DFT results

formula; space group; case; functional; remark; magnetic moment [μ_B/atom]
cubic MoS₂; Pa3̄; P = 2 GPa; LDA; -; 0.33
orthorhombic Ti₄Ru₂Fe₄Ir₂Zn₃Ga; Fmm2; P = 4 GPa; GAM; doubtful; 0.35
orthorhombic Ni₅Si; Cmmm; -; OFR2; -; 0.20
tetragonal Ni₄Ag₅Cu; P4/mmm; -; PBEsol; -; 0.09
tetragonal Li₄RhO₄; I4/m; -; PBEsol+SOC; -; 0.33
Cr2AgS4; Fd-3m; spins parallel; LDA (VWN); -; 0.72
orthorhombic Fe₂Pd₃; Cmcm; udud magnetic order; PBEsol; -; 0.00
LaTa2Fe3; P4/mmm; spins ferromagnetic; PBEsol; -; 0.00
rhombohedral Fe₃Si₂; R3̄m; (0001) biaxial strain, ε = -0.75%; PBEsol; -; 0.92
monoclinic Fe₃CoPt₂; C2/m; -; rVV10; -; 1.68
Rh3MnAs4; Pm; -; AM05; -; 0.12
Fe5Co2Pt; R3m; on the lattice of Fe5Co2Ni; HSE06; -; 2.44